Formula & Symmetry & Case & Theory & Remark & Result \\
\hline
bixbyite yttrium oxide & - & tin substitutional on yttrium (Sn_Y), Y sublattice position coordinated by 6 O atoms, mean separation 2.28 Å, total spin magnetization 0 μB (charge state -1), 1 μB (charge state -2) & DD-r²SCAN & one charge is never the lowest (negative U) & configuration coordinate displacement ΔQ for the -1/-2 transition 5.87 amu^½ Å; largest shift in atomic position between the relaxed -1 and -2 charge states 0.42 angstrom \\
titanium carbide & Fm-3m, cubic & bound Ar–vacancy pair, with the vacancy on the C site,, Ar with 6 Ti and 12 C neighbors & DFT (r2SCAN) & rough, from a coarse k-mesh & relaxation volume ΔV_rel 11.7 Å3 \\
oxidation of the Si–Si bond in the silicon cluster model Si(OH)3–Si(SiH3)3 by aqueous peracetic acid & - & reactants plus 3 explicit H2O, etchant conc. 1 M, multistep oxidative route & ωB97M-V/C-PCM//B3LYP-D4 & this method missed its lab check; in ωB97M-V/SMD it lies below a neighboring minimum, so is no barrier from that side & relative free energy of the second transition structure (H transfer) at 25 °C, with the sum of the isolated reactants set to zero 56.8 kJ/mol \\
oxygen vacancy near the a-La2O3/a-SiO2 interface & - & at a depth of 6.0 Å in amorphous SiO2 from interface 1, 2-fold coordinated by Si & HISS & one site in one model; the same calculation in HSE06 missed its lab check & thermodynamic charge-state transition energy (+2/0) measured from the valence band top of amorphous La2O3 0.72 eV \\